tetragonal SrHfO3 in I4/mcm
functional: DFT-r2SCAN
ε<sub>elec</sub> from r2SCAN: 4.09